The reaction AsH3(g) → AsH2* + H* (dissociative adsorption) at the two atoms of the upper terrace's last dimer (bare Si and bare Si) on clean, stepped (001) surface of silicon (2×1, SB steps, rebonded edge) (4.73 nm² cell) was studied in rev-vdW-DF2//r2SCAN+rVV10 (remark: not checked against measurements; the steps were kept buckled, though a level form with spins is lower in some methods), where its pre-reaction adsorption energy, negative when bound equals -0.69 eV and its reaction energy from separated reactants to product equals -2.16 eV.
Within RPBE//r2SCAN+rVV10, the reaction O-H* + TaCl5 → O-TaCl4* + HCl (first ligand exchange) on hydroxylated (101) surface of α-cristobalite SiO2, 4.9 OH nm⁻², all single silanols (1.63 nm² cell) (remark: not checked against measurements) is found to have a pre-reaction adsorption energy, negative when bound of 0.19 eV, a reaction energy after desorption of the gaseous product, relative to the separated reactants of 0.04 eV, an overall reaction energy at the best site found, separated reactants to separated products of 0.38 eV, a reaction energy to the adsorbed product state, referenced to the separated reactants, before desorption of 0.30 eV and a desorption energy of the gaseous product of -0.27 eV.
The reaction Si2H6(g) → SiH3* + SiH3* (dissociative adsorption) at the two atoms of one dimer (bare Si and bare Si) on strained Si0.5Ge0.5(001)-(2×1):H, lattice-matched in plane to Si (−2.0%), with the reaction site excluded from the H coverage (2.36 nm² cell) was studied in r2SCAN+rVV10 (remark: not checked against measurements; one random arrangement of the alloy), where its pre-reaction adsorption energy, negative when bound equals -0.45 eV and its reaction energy from separated reactants to product equals -2.64 eV.
Within RPBE//r2SCAN+rVV10, the etch step (*Ge)2GeF2 + HF(g) → (*Ge)GeF3 + *GeH (HF breaking the Ge-Ge back bond; once the site has reacted with 1 F2) on Ge(100)-(2×1), with one F on each dimer atom (1.28 nm² cell) (remark: not checked against measurements) is found to have an initial-state adsorption energy Ead (negative for binding) of -0.07 eV and a product energy relative to the separated reactants of 0.42 eV.
Within HSE06-D3(BJ)//r2SCAN+rVV10 with a ωB97M-V cluster correction, the etch step (*N)2(*NH)Si(OH) + HCl(g) → (*N)2SiCl(OH)···*NH2 (HCl adding across the Si-N back bond (to *NH)) on β-Si3N4(0001) with 6.0 NH2 and 6.0 NH per nm² (1.50 nm² cell) (remark: not checked against measurements) is found to have an initial-state adsorption energy Ead (negative for binding) of -0.51 eV.